Calculated properties

substrate-free Hf₀.₅Zr₀.₅O₂ film with a thickness of 8 cation layers, cut parallel to the (011) plane of the polar Pca21 crystal, polar axis c, Hf and Zr in alternate planes, 1×2 cell, with 1 × (F⁻ added on the positive face and O replaced by F on the negative face) per 75 Å² cell
functional: r²SCAN on r²SCAN+rVV10 geometries
remark: not checked against measurements
energy of the crystal that it was cut from relative to the bulk monoclinic (P21/c) phase: 54.6 meV per cation
vacuum level at the polarization's positive face minus that at its negative face: -0.22 eV

substrate-free HfO₂ film with a thickness of 7 cation layers, cut parallel to the (001) plane of the polar Pca21 crystal, polar axis c, bare, faces named by its polarization as cut
functional: HSE06 on r²SCAN+rVV10 geometries
remark: not checked against measurements
energy of the crystal that it was cut from relative to the bulk monoclinic (P21/c) phase: 72.4 meV per cation

substrate-free ZrO₂ film with a thickness of 4 cation layers, cut parallel to the (011) plane of the polar Pca21 crystal, polar axis c, 1×2 cell, with 1 × (O²⁻ added on the positive face and O²⁻ taken off on the negative face) per 76 Å² cell, faces named by its polarization as cut
functional: r²SCAN on r²SCAN+rVV10 geometries
remark: not checked against measurements
energy of the crystal that it was cut from relative to the bulk monoclinic (P21/c) phase: 50.0 meV per cation